First-principles data

| Crystal | System | Functional | Mean number of bonds to the surface [per molecule] | Mean bond length from the molecule's O to the surface's Zn [Å] |
|---|---|---|---|---|
| bare wurtzite ZnO(10-10) | ordered monolayer of the carboxylic acid C13H10O2 (R-COOH → RCOO* + H*, R = biphenyl-4-yl, H* on a surface anion), 2.98 molecules per nm², 1 per cell | rev-vdW-DF2 | 2 | 2.01 |